1. tetragonal ScNbMnCo (No. 99), constrained to the ScVMnCo lattice: DFT (PBEsol) computed E_gap 0.00 eV
2. Rb2TeBr6 (Fm-3m), on the lattice of Rb2TeCl6: DFT (PBEsol) (remark: without LO-TO splitting) highest Γ-point phonon frequency 230 cm^-1
3. orthorhombic Fe2CoPd (No. 47): r2SCAN meta-GGA net spin moment 2.01 μB per atom
4. tetragonal Rb3Ca2Cl7 (No. 139): MACE-MPA-0 (machine-learned potential) formation enthalpy -2.31 eV/atom
5. orthorhombic InGaSeTe (No. 46), biaxial ε∥ = +1%, (001) plane: DFT (PBEsol) unit-cell parameter a 6.517 angstrom, b 8.218 angstrom, lattice constant c 8.051 angstrom, theoretical density 6.025 g/cc, mean nearest-neighbor separation 2.702 angstrom, shortest Ga–X distance (X in the first shell) 2.448 angstrom
6. trigonal Ti2S3Se (No. 156), biaxial ε∥ = +0.75%, (0001) plane: rev-vdW-DF2 strain along the (0001) plane normal -0.447 %
7. orthorhombic Co3NiSi8 (No. 65), at 16 GPa: rSCAN density of states within about 0.4 eV of the Fermi energy 0.240 states/eV per atom
8. tetragonal Pb3ZrPtS7 (No. 107): DFT (PBEsol) density of states within about 0.4 eV of the Fermi energy 0.273 states/eV per atom
9. hexagonal Al2SeS (No. 187): PBE+D3(BJ) effective mass of electrons 0.50 mₑ
10. Ta6Mo (C2/m), +1% uniaxial strain along [010]: DFT (PBEsol) unit-cell parameter a 10.27 angstrom, b 3.275 angstrom, lattice constant c 7.289 angstrom, theoretical density 16.18 g/cc, mean nearest-neighbor separation 2.774 angstrom, shortest Mo–X distance (X in the first shell) 2.752 angstrom
11. cubic MnCoS (No. 216): SevenNet-l3i5 (machine-learned potential) lowest zone-center optical phonon frequency (negative if imaginary) -106.6 cm^-1
12. Ga6Te3SeS2, ultrathin sheet: DFT (PBEsol) (remark: doubtful) E_vac − E_CBM 3.86 eV
13. monoclinic TaVO5 (No. 12), biaxial ε∥ = -1%, (001) plane: PET-OMat-S (machine-learned potential) ΔE vs. the undeformed cell 1.780 meV atom⁻¹, mean in-plane stress (negative in compression) -1.669 GPa
14. PdNiSn2 (Pmc21): DFT (PBE) (remark: without LO-TO splitting) highest Γ-point phonon frequency 200 cm^-1
15. monoclinic Mo2Sn3S10 (No. 12), uniaxial strain ε = -1.2% along [010]: rev-vdW-DF2 unit-cell parameter a 22.21 angstrom, b 3.436 angstrom, lattice constant c 8.495 angstrom, theoretical density 4.556 g/cc, mean nearest-neighbor separation 2.501 angstrom, shortest Sn–X distance (X in the first shell) 2.536 angstrom
16. orthorhombic MgMnSeTe (No. 25): DFT (PBEsol) (remark: not the ground state) net spin moment 1.25 μB per atom